First-principles data

When SrRuO3 [I4/mcm] (uniaxial [100] strain of +2.4%) is calculated with AM05, the net magnetization is 0.31 μ_B/atom. When unstrained SrRuO3 (orthorhombic) is measured, the saturation moment per atom is 0.28 μB (low temperature).
We ran rev-vdW-DF2 on MoO2 [P-3m1] and found that its E_form is -1.76 eV per atom. Experiment gives MoO2 (P21/c) a formation enthalpy of -588 kJ/mol (298 K).